DFT results

crystal; symmetry; case; theory; remark; electron band mass [m₀]
Ta₂O₅; No. 59; -; r2SCAN meta-GGA; -; 0.48
MgZnCl4; Cmmm; -; DFT (PBE); -; 0.38
AlGaN₂; No. 156; -; DFT (PBE); -; 0.23
ZrSSe; C2/m; -; DFT-LDA; doubtful; 0.49
Ge₂SSe₃; No. 5; -; DFT (PBEsol); -; 0.54
SnPtS₄; No. 12; ε_biax = +3% in the (001) plane; GLLB-SC; -; 0.47
CHfSiO6; P1; +1% biaxial strain in the (100) plane; DFT (PBEsol); doubtful; 1.86
MgZnAl₄O₈; No. 8; ε_biax = -0.75% in the (001) plane; DFT (PBE); -; 0.35
Au2ZnO4; I41/amd; -; revPBE+D3(BJ); -; 1.11
Ga3AlO6; Cm; -0.5% biaxial strain in the (100) plane; DFT (PBE); -; 0.27
Sb₃N₅; No. 63; -; DFT (PBEsol); -; 0.10
SiGe₅N₈; No. 6; [010]–[001] shear strain: +1.5%; DFT (PBE); -; 0.27